DFT results

magnesium chromite in I41/amd, F substituting for O, 1 out of 16
functional: DFT (PBEsol)
ΔE_sub: 1.25 eV